With ωB97M-V//ωB97X-D3(BJ), we obtain for bond cleavage in isolated C2F3Br⁻ giving CFBr⁻ + CF2 (parent molecule: bromotrifluoroethylene) (remark: not checked against measurements) an E_diss at 0 K of 2.87 eV.

Calculations on the reaction C2HF5⁺(g) → C2F5(g) + H⁺(g) (parent molecule: pentafluoroethane) with ωB97M-V//ωB97X-D3(BJ) (remark: not checked against measurements) yield an E_diss at 0 K of 5.94 eV.